Q: What does optB88-vdW//rev-vdW-DF2 give for the decomposition of adsorbed Ir(cyclo[C(CH₂)CHCHCHCH])(1,5-cyclooctadiene) to adsorbed Ir(1,5-cyclooctadiene) and adsorbed cyclo[C(CH₂)CHCHCHCH] on the (211) surface of iridium (cod: 1,5-cyclooctadiene) (remark: this method puts whole depositions too far uphill)?
A: The reaction energy at infinite separation of the adsorbed species is -1.15 eV.

Q: What does PBEsol with a finer k-mesh on r2SCAN+rVV10 geometries give for a parallel-plate capacitor of wurtzite-type GaN(0001) with both Rh(111) plates grounded (8 cation planes thick, fcc Rh strained to fit the film, abrupt single-domain model) (remark: the same calculation in r2SCAN+rVV10 missed its lab check; includes any change in the interface's bonding)?
A: The electron barrier change ΔΦn upon polarization switching (away from the electrode minus toward it) is -0.17 eV.